First-principles data

## 3-hexyne adsorbed on Mo(110), with half a layer of O in threefold hollows (2×1), molecular adsorption, coverage 0.89 nm⁻²
r2SCAN+rVV10 results
remark: a bond of the surface opens
shortest bond from adsorbate C to surface Mo: 2.17 Å
largest change in C-C bond length on adsorption: 0.209 Å